DFT results

| Compound | System | Method | Remark | Log10 of the reaction probability per collision from the gas (300 °C, if the layer doesn't block it) |
|---|---|---|---|---|
| reaction Rh(cod)(Cp)* → Rh(Cp)* + cod* on Rh(111) precovered with 5.1 O per nm² | 1.57 nm² cell, cod: 1,5-cyclooctadiene | harmonic transition-state theory on rev-vdW-DF2 | this method missed its lab check on clean surfaces' barriers; any barrier to entering the layer is left out; DFT didn't follow the whole path; may be too fast, as any rise to the separated fragments isn't counted | -7.1 |